Simulation summary

[r2SCAN] Sc12Co6Al in Im-3: incompressibility = 75 GPa
[r²SCAN, against HSE06's band edges] β-aluminum titanate, Be_Al defect: depth of the defect's deepest level from the nearer band edge = 1.33 eV, acceptor CTL w.r.t. VBM = 1.33 eV